Computed values

TiMoC₂ (space group R3̄m)
functional: DFT (r2SCAN)
net magnetic moment μ: 0.00 μ_B/atom

Y₇ScO₁₂ (space group C2/c)
functional: r2SCAN+rVV10
net magnetic moment μ: 0.00 μ_B/atom